Calculated properties

tetragonal Cr4Ga17Ge4 (I4/m, tetragonal) was studied in r²SCAN, where its V/N equals 17 Å³/atom.